DFT results

At the LDA level, a (100) film of MgZn2Te3 (about 11 Å thick ({110} on the underlying cubic axes)) shows an electron affinity (EA) of 3.42 eV. At the PBE0@PBE level, ZrO₂ (100) (P4₂/nmc, #137) (3.6 Å thin film) shows an electron affinity (EA) of 1.63 eV. Experiment gives ZrO2 (phase not stated) an electron affinity of 2.4 eV. At the r2SCAN+D3(BJ)-ATM level, SrCl₂ (100) (Pnnm, #58) (6.6 Å thin film) shows an electron affinity (EA) of 1.91 eV. At the r²SCAN level, a sheet of MoSe₂ shows an electron affinity (EA) of 3.99 eV. At the r²SCAN level, AlBaSiH (112̄0) (P3m1, #156) (10.8 Å thin film) shows an electron affinity (EA) of 3.14 eV. According to HSE06@PBE, the neutral S_Te defect (next to 3 Sb) in a sheet of GeSb₂S₂Te₂ (calculated in a cell of 28 atoms) (remark: doubtful) has an electron affinity (EA) of 5.01 eV. According to r²SCAN, the (100) surface of Al5P3As2 (Imm2) (3.9 Å film) has an electron affinity (EA) of 3.66 eV. At the HSE06@PBE level, corundum-type In₂O₃ (0001) (R3̄c, #167) (7.3 Å thin film) shows an electron affinity (EA) of 4.90 eV. Experiment gives In2O3 (Ia-3) an electron affinity of 4.5 eV. According to r²SCAN, Zn₄MgTe₅ (112̄0) (R3m, #160) (4.3 Å thin film) has an electron affinity (EA) of 3.13 eV. According to PBE0@PBE, the (010) surface of Cd2ZnSeTe2 (Imm2) (8.8 Å film) has an electron affinity (EA) of 3.51 eV. According to PBE, the (11-20) surface of Cd3SeTe2 (P3m1) (9.2 Å film) has an electron affinity (EA) of 4.13 eV. At the r²SCAN level, the (010) surface of MgZn2O3 (Imm2) (9.7 Å film) shows an electron affinity (EA) of 4.07 eV.